Simulation summary

compound  system  theory  remark  wave number (harmonic) [1/cm]
α-cristobalite SiO2(101) with 4.9 single silanols per nm²  band of the antisymmetric Hf-O stretch of OH bonded to Hf (mixed with the bend of OH bonded to Hf; one mode per cell) at the reacting site before the step O-Hf(C5H5)(OH)2* + H2O → O-Hf(OH)3* + CpH (earlier: HfCp(NMe2)3 binds at O-H and loses NMe2 as HNMe2, then H2O replaces the grafted group's NMe2 with OH, releasing HNMe2 (twice)), 1.6 nm² cell  r2SCAN+rVV10  such values missed their lab check in r2SCAN+rVV10  581